Calculated properties

Crystal	System	Method	Remark	Configuration coordinate displacement ΔQ for the +1/0 transition [amu^½ Å]	Peak atomic displacement for the +1/0 charge-state pair [Å]
α-Al2O3	H in an interstitial position neighboring Ga incorporated on the Al sublattice (H_i–Ga_Al), net spin 0 μB at charge +1 and 1 μB at charge 0, in a metastable form at charge 0	HISS	one charge is never the lowest (negative U)	2.47	0.48